Simulation summary

## CaBeSbH (P3m1)
r2SCAN results
mass per unit volume: 4.12 g/cm3
E_compound − E_competing phases: -89 meV per atom
E_coh: 3.37 eV atom⁻¹